Within HSE06, the (010) face of Ca₃Au₉Sn₂ (space group C2/m) (10.4 Å thick film) is found to have a work function of 4.5 eV.